Calculated properties

With r²SCAN+D4, we obtain for the neutral lithium interstitial (Liᵢ) in Cs₃PS₃ (space group R3m) (56 atoms/cell) a calculated widest DOS gap near the Fermi level EF of 1.093 eV and a calculated energy of the lowest unoccupied state relative to the highest occupied state of 1.093 eV.